Calculated properties

Q: What does r2SCAN give for LaBiO$_3$ (space group #166)?
A: The computed VBM–CBM gap is 2.27 eV.

Task: estimate the HSE06 result for RbSr$_3$Cu$_{11}$GaO$_{16}$ (space group #8).
Answer: computed smallest direct band-gap energy E$_g$,dir 2.80 eV, ρ 5.03 g/cm3 and formation energy with respect to competing phases 50 meV per atom

Q: What does r2SCAN+rVV10 give for Dy$_6$H$_8$O$_3$Cl$_4$ (space group #156) (remark: 4f moments left out)?
A: The magnetic moment per atom is 0.00 μ_B/atom.

Q: What does r2SCAN, against HSE06's band edges give for interstitial Ru in SrCa$_2$O$_3$ (space group #164)?
A: The donor level below the CBM is 2.06 eV, the acceptor level above the VBM is 3.87 eV and the distance of the deepest charge transition level from the closer band edge is 2.40 eV.